Calculated properties

(20-1)-oriented monoclinic B2 Ba2 Cd1 O6 surface (C2/m), terminated by O over B, from the bulk band edges | DFT-HSE06 | electron affinity: 1.97 eV
cubic Hf3N4 (I-43d), Hf vacancy | r2SCAN with HSE06 band edges | emission width at 300 K (electron capture at charge +2): 0.50 eV
(100)-oriented monoclinic O3 Ru1 Sr1 surface (P2_1/m), terminated by O over Sr | DFT-r2SCAN | moment within spheres of topmost atoms (O): 0.14 μB | moment within spheres of topmost atoms (Ru): 1.03 μB
MgZnF4 (C2/m) | r2SCAN+rVV10 | volume: 11.7 Å³ per atom
rhombohedral Fe1 Mn1 Y2 (R3m) | r2SCAN+rVV10 | net moment: 0.14 μB per atom
(010)-oriented orthorhombic B4 Ho1 W1 surface (Pbam), terminated by B over B and Ho | DFT-r2SCAN | outer atoms move out from slab middle (B): -0.15 Å
orthorhombic In1 Li1 Mg2 Se4 (Pmn2_1), V_Se defect, 4b (0.25 0.33 0.12), allowed μi giving the lowest defect E_form | r2SCAN+rVV10 with HSE06 band edges (remark: further charges may be stable) | formation energy with Fermi level in mid gap: 1.74 eV
Sr2ZnP2 (Ibam), Er on Sr's site | DFT-HSE06 (remark: 4f levels left out) | transition level above valence band (+1/0): 1.37 eV | transition level below conduction band (+1/0): 0.03 eV
orthorhombic Ca2 O4 Zr1 (Pbam), Ca_i defect | DFT-HSE06 (remark: further charges may be stable) | transition level above valence band (+2/+1): 4.71 eV | transition level below conduction band (+2/+1): 0.75 eV | transition level above valence band (+1/0): 5.13 eV | transition level below conduction band (+1/0): 0.34 eV
(111)-oriented triclinic Ba2 Ca1 O6 Re1 surface (P-1), terminated by a half layer of Ca over Ba | DFT-r2SCAN | surface energy: 1.09 J/m²
ErBi2O4Cl (P4/mmm), N on O's site | r2SCAN with HSE06 band edges | zero phonon line (hole capture at charge -1): 1.41 eV | relaxation energy (hole capture at charge -1): 0.91 eV | mean phonon energy (hole capture at charge -1): 26 meV | lower bound on the Huang Rhys factor (hole capture at charge -1): 34.7 | classical barrier to nonradiative capture (hole capture at charge -1): 0.07 eV
zinc-blende ZnSe, V_Se defect | DFT-HSE06 | transition level above valence band (+2/0): 1.47 eV | transition level below conduction band (+2/0): 0.94 eV
SrAl2Se4 (Cccm), F on Se's site, site 8l at 0.24 0.92 0, in the growth that favours it most | r2SCAN+rVV10 with HSE06 band edges | formation energy with Fermi level in mid gap: 1.50 eV
Gd2WO6 (P212121), (010) surface, ending in Gd over O, from the bulk band edges | DFT-HSE06 | ionization potential: 7.77 eV
(21-30)-oriented 8H-ZnS surface, terminated by ZnS (out of Zn3S3) over Zn2S2 (out of Zn3S3) and Zn2S2, from the bulk band edges | DFT-r2SCAN | ionization potential: 6.35 eV [experimental value: ZnS (phase not stated): ionisation energy 7.5 eV (photothreshold)]
LaHPo (P-6m2), Zr on La's site | r2SCAN with HSE06 band edges | transition level above valence band (+1/0): 2.22 eV | transition level below conduction band (+1/0): 0.02 eV
tetragonal O6 Rh1 Sr2 Ta1 (I4/m), La_Sr defect, Δμ at the growth limit of lowest defect ΔHf | r2SCAN with HSE06 band edges (remark: further charges may be stable) | formation energy with Fermi level at valence band top (charge +1): -1.20 eV
Pt3In0.75Zr0.25 (Pm-3m), statistically disordered mixed crystal | DFT-r2SCAN | mean nearest neighbour distances (Pt–In): 2.85 Å | mean nearest neighbour distances (Pt–Zr): 2.82 Å
cubic ordered Mg0.25Cd0.75Te (P-43m), diffusion of interstitial tellurium, path: the easiest | r2SCAN+rVV10 on a learned potential's paths | migration barrier: 0.13 eV
rhombohedral Co3 O8 Te1 (R-3m) | r2SCAN+U+rVV10 | states at Fermi level with spin-orbit coupling: 0.04 per eV per atom
monoclinic C6H4CdN4S2 (P2_1/m) | DFT-HSE06 | calculated layer band gap: 3.49 eV
tetragonal Cu4 P8 Si1 (I4_1/a), Se_P defect, 16f site at (0.09, 0.14, 0.37) | r2SCAN with HSE06 band edges | emission width at 300 K (hole capture at charge 0): 0.35 eV
BaMgAu2Zn2 (P-3m1), (0001) surface, ending in Ba over AuZn | DFT-r2SCAN | work function: 2.78 eV
CaIr0.75Pt0.25O3 (Cmcm), statistically disordered mixed crystal | DFT-r2SCAN | volume: 11.3 Å³ per atom